Calculated properties

With r2SCAN+rVV10, we obtain for one triplet O2 molecule in a-MgSiO₃ (static, min.-energy site, 1 cell, d(center–nearest atom) = 2.33 Å in pristine glass, min. contact d(O···O) = 2.63 Å) (remark: a learned potential made the glass; the search can miss sites where the gas takes an electron or reacts) a harmonic vibrational frequency of the guest's highest mode with the glass atoms frozen of 1620 cm^-1, a 2nd highest harmonic eigenfrequency of the guest with the glass immobilised of 220 cm^-1, a 3rd highest harmonic frequency from the guest-only partial Hessian of 220 cm^-1, a 4th highest harmonic vibrational wavenumber of the guest in the rigid glass of 180 cm^-1, a 5th highest harmonic vibrational wavenumber of the guest in the rigid glass of 110 cm^-1 and a 6th highest harmonic vibrational wavenumber of the guest in the rigid glass of 80 cm^-1. With r2SCAN+rVV10, we obtain for one H2O molecule in amorphous ZrSiO4 (at one cell's lowest site, centred 2.39 Å from the nearest atom of the undisturbed glass, closest contact H to O 2.00 Å, at rest) (remark: a learned potential made the glass; bonds of the glass change; for the intact gas, which may also react with the glass) a harmonic vibrational frequency of the guest's highest mode with the glass atoms frozen of 3750 cm^-1, a 2nd highest harmonic eigenfrequency of the guest with the glass immobilised of 3590 cm^-1, a 3rd highest harmonic frequency from the guest-only partial Hessian of 1600 cm^-1, a 4th highest harmonic vibrational wavenumber of the guest in the rigid glass of 620 cm^-1, a 5th highest harmonic vibrational wavenumber of the guest in the rigid glass of 520 cm^-1 and a 6th highest harmonic vibrational wavenumber of the guest in the rigid glass of 320 cm^-1. Calculations on one HF molecule in a-GeO₂ (saddle point at a single cell's diffusion bottleneck, whose center is 3.02 Å from the closest atom of the guest-free glass, closest contact d(H–O) = 2.35 Å) with r2SCAN+rVV10 (remark: a learned potential made the glass; a lower path may be missing) yield a harmonic vibrational frequency of the guest's highest mode with the glass atoms frozen of 3950 cm^-1, a 2nd highest harmonic eigenfrequency of the guest with the glass immobilised of 350 cm^-1, a 3rd highest harmonic frequency from the guest-only partial Hessian of 180 cm^-1, a 4th highest harmonic vibrational wavenumber of the guest in the rigid glass of 80 cm^-1 and a 5th highest harmonic vibrational wavenumber of the guest in the rigid glass of 50 cm^-1. With r2SCAN+rVV10, we obtain for one triplet O2 molecule in a-Sc₂O₃ (static, min.-energy site, 1 cell, d(center–nearest atom) = 2.09 Å in pristine glass, min. contact d(O···O) = 2.22 Å) (remark: a learned potential made the glass; the search can miss sites where the gas takes an electron or reacts; the gas is partly an ion, which semilocal DFT favours; some of the gas's spin passes to the glass) a harmonic vibrational frequency of the guest's highest mode with the glass atoms frozen of 1120 cm^-1, a 2nd highest harmonic eigenfrequency of the guest with the glass immobilised of 410 cm^-1, a 3rd highest harmonic frequency from the guest-only partial Hessian of 350 cm^-1, a 4th highest harmonic vibrational wavenumber of the guest in the rigid glass of 290 cm^-1, a 5th highest harmonic vibrational wavenumber of the guest in the rigid glass of 230 cm^-1 and a 6th highest harmonic vibrational wavenumber of the guest in the rigid glass of 200 cm^-1. Calculations on one He atom in a-LaAlO₃ (at rest in the lowest-energy site of one cell, centered 2.5 Å from the nearest atom of the pristine glass, shortest contact He–O 2.53 Å) with r2SCAN+rVV10 (remark: a learned potential made the glass) yield a harmonic vibrational frequency of the guest's highest mode with the glass atoms frozen of 350 cm^-1, a 2nd highest harmonic eigenfrequency of the guest with the glass immobilised of 300 cm^-1 and a 3rd highest harmonic frequency from the guest-only partial Hessian of 250 cm^-1. With r2SCAN+rVV10, we obtain for one Kr atom in a-Zr₂Al₂O₇ (saddle point at a single cell's diffusion bottleneck, whose center is 0.89 Å from the closest atom of the guest-free glass, closest contact d(Kr–O) = 2.59 Å) (remark: a learned potential made the glass; bonds of the glass change; the gas only turns or shifts at the saddle; a lower path may be missing) a harmonic vibrational frequency of the guest's highest mode with the glass atoms frozen of 230 cm^-1 and a 2nd highest harmonic eigenfrequency of the guest with the glass immobilised of 150 cm^-1. Calculations on one NO molecule in low-k organosilicate glass (SiCOH) with a 1:1 CH3:Si ratio (Si₂₂C₂₂O₃₃H₆₆ supercell) (at rest in the lowest-energy site of one cell, centered 1.07 Å from the nearest atom of the pristine glass, shortest contact O–H 2.72 Å) with r2SCAN+rVV10 (remark: the glass is a bond-switching model; the search can miss sites where the gas takes an electron or reacts) yield a harmonic vibrational frequency of the guest's highest mode with the glass atoms frozen of 1980 cm^-1, a 2nd highest harmonic eigenfrequency of the guest with the glass immobilised of 140 cm^-1, a 3rd highest harmonic frequency from the guest-only partial Hessian of 100 cm^-1, a 4th highest harmonic vibrational wavenumber of the guest in the rigid glass of 90 cm^-1, a 5th highest harmonic vibrational wavenumber of the guest in the rigid glass of 60 cm^-1 and a 6th highest harmonic vibrational wavenumber of the guest in the rigid glass of 60 cm^-1. With r2SCAN+rVV10, we obtain for one H2O molecule in amorphous MgAl2O4 (at one cell's lowest site, centred 1.96 Å from the nearest atom of the undisturbed glass, closest contact H to O 1.49 Å, at rest) (remark: a learned potential made the glass; for the intact gas, which may also react with the glass) a 7th highest harmonic vibrational wavenumber of the guest in the rigid glass of 500 cm^-1, a 8th highest harmonic vibrational wavenumber of the guest in the rigid glass of 290 cm^-1 and a 9th highest harmonic vibrational wavenumber of the guest in the rigid glass of 180 cm^-1. Calculations on one HCl molecule in hydrogenated amorphous silicon carbonitride (SiCN:H) with 21% H (modelled as Si46N32C26H28) (at one cell's bottleneck, in a ring of 10 Si, 6 C and 4 N atoms, centred 1.77 Å from the nearest atom of the undisturbed glass, closest contact H to H 1.42 Å, at the transition state) with r2SCAN+rVV10 (remark: the glass is a bond-switching model; for the intact gas, which may also react with the glass) yield a harmonic vibrational frequency of the guest's highest mode with the glass atoms frozen of 2420 cm^-1, a 2nd highest harmonic eigenfrequency of the guest with the glass immobilised of 480 cm^-1, a 3rd highest harmonic frequency from the guest-only partial Hessian of 450 cm^-1, a 4th highest harmonic vibrational wavenumber of the guest in the rigid glass of 240 cm^-1 and a 5th highest harmonic vibrational wavenumber of the guest in the rigid glass of 110 cm^-1. With r2SCAN+rVV10, we obtain for one He atom in a-CaMgSi₂O₆ (saddle point at a single cell's diffusion bottleneck, whose center is 1.92 Å from the closest atom of the guest-free glass, closest contact d(He–Ca) = 2.14 Å) (remark: a learned potential made the glass; bonds of the glass change; what the saddle joins is unconfirmed; the barrier is only a lower bound for its path) a harmonic vibrational frequency of the guest's highest mode with the glass atoms frozen of 590 cm^-1 and a 2nd highest harmonic eigenfrequency of the guest with the glass immobilised of 420 cm^-1. Calculations on one Ne atom in a-SnO₂ (at rest in the lowest-energy site of one cell, centered 2.38 Å from the nearest atom of the pristine glass, shortest contact Ne–O 2.49 Å) with r2SCAN+rVV10 (remark: a learned potential made the glass) yield a harmonic vibrational frequency of the guest's highest mode with the glass atoms frozen of 220 cm^-1, a 2nd highest harmonic eigenfrequency of the guest with the glass immobilised of 150 cm^-1 and a 3rd highest harmonic frequency from the guest-only partial Hessian of 110 cm^-1. Calculations on one H2O molecule in a-La₂Si₂O₇ (at rest in the lowest-energy site of one cell, centered 2.14 Å from the nearest atom of the pristine glass, shortest contact H–O 1.52 Å) with r2SCAN+rVV10 (remark: a learned potential made the glass; bonds of the glass change; for the intact gas, which may also react with the glass; a lower site may be missing) yield a 7th highest harmonic vibrational wavenumber of the guest in the rigid glass of 340 cm^-1, a 8th highest harmonic vibrational wavenumber of the guest in the rigid glass of 300 cm^-1 and a 9th highest harmonic vibrational wavenumber of the guest in the rigid glass of 260 cm^-1. Calculations on one triplet O2 molecule in borosilicate glass (Si₃₀B₈O₇₂ model, Si:B = 15:4) (static, min.-energy site, 1 cell, d(center–nearest atom) = 3.15 Å in pristine glass, min. contact d(O···O) = 3.18 Å) with r2SCAN+rVV10 (remark: the glass is a bond-switching model; the search can miss sites where the gas takes an electron or reacts) yield a harmonic vibrational frequency of the guest's highest mode with the glass atoms frozen of 1640 cm^-1, a 2nd highest harmonic eigenfrequency of the guest with the glass immobilised of 80 cm^-1, a 3rd highest harmonic frequency from the guest-only partial Hessian of 60 cm^-1 and a 4th highest harmonic vibrational wavenumber of the guest in the rigid glass of 40 cm^-1. With r2SCAN+rVV10, we obtain for one HCl molecule in a-GeS₂ (saddle point at a single cell's diffusion bottleneck, whose center is 2.37 Å from the closest atom of the guest-free glass, closest contact d(H–S) = 2.01 Å) (remark: a learned potential made the glass; for the intact gas, which may also react with the glass) a harmonic vibrational frequency of the guest's highest mode with the glass atoms frozen of 2250 cm^-1, a 2nd highest harmonic eigenfrequency of the guest with the glass immobilised of 560 cm^-1, a 3rd highest harmonic frequency from the guest-only partial Hessian of 510 cm^-1, a 4th highest harmonic vibrational wavenumber of the guest in the rigid glass of 190 cm^-1 and a 5th highest harmonic vibrational wavenumber of the guest in the rigid glass of 110 cm^-1. With r2SCAN+rVV10, we obtain for one NH3 molecule in amorphous SiO_x (x = 1.75) in a supercell of composition Si₄₀O₇₀ (at one cell's bottleneck, in a ring of 7 Si and 6 O atoms, centred 2.39 Å from the nearest atom of the undisturbed glass, closest contact H to O 2.02 Å, at the transition state) (remark: the glass is a bond-switching model) a harmonic vibrational frequency of the guest's highest mode with the glass atoms frozen of 3660 cm^-1, a 2nd highest harmonic eigenfrequency of the guest with the glass immobilised of 3580 cm^-1, a 3rd highest harmonic frequency from the guest-only partial Hessian of 3470 cm^-1, a 4th highest harmonic vibrational wavenumber of the guest in the rigid glass of 1660 cm^-1, a 5th highest harmonic vibrational wavenumber of the guest in the rigid glass of 1640 cm^-1 and a 6th highest harmonic vibrational wavenumber of the guest in the rigid glass of 1160 cm^-1. With r2SCAN+rVV10, we obtain for one H2 molecule in SiN:H (Si-rich, amorphous, H content 13 at.%, model Si₅₂N₅₆H₁₆) (static, min.-energy site, 1 cell, d(center–nearest atom) = 2.24 Å in pristine glass, min. contact d(H···H) = 2.16 Å) (remark: the glass is a bond-switching model) a harmonic vibrational frequency of the guest's highest mode with the glass atoms frozen of 4310 cm^-1, a 2nd highest harmonic eigenfrequency of the guest with the glass immobilised of 400 cm^-1, a 3rd highest harmonic frequency from the guest-only partial Hessian of 260 cm^-1, a 4th highest harmonic vibrational wavenumber of the guest in the rigid glass of 240 cm^-1 and a 5th highest harmonic vibrational wavenumber of the guest in the rigid glass of 210 cm^-1. Calculations on one CH4 molecule in a-TiSi₂O₆ (at rest in the lowest-energy site of one cell, centered 3.04 Å from the nearest atom of the pristine glass, shortest contact H–O 2.56 Å) with r2SCAN+rVV10 (remark: a learned potential made the glass) yield a harmonic vibrational frequency of the guest's highest mode with the glass atoms frozen of 3150 cm^-1, a 2nd highest harmonic eigenfrequency of the guest with the glass immobilised of 3140 cm^-1, a 3rd highest harmonic frequency from the guest-only partial Hessian of 3130 cm^-1, a 4th highest harmonic vibrational wavenumber of the guest in the rigid glass of 3010 cm^-1, a 5th highest harmonic vibrational wavenumber of the guest in the rigid glass of 1550 cm^-1 and a 6th highest harmonic vibrational wavenumber of the guest in the rigid glass of 1540 cm^-1.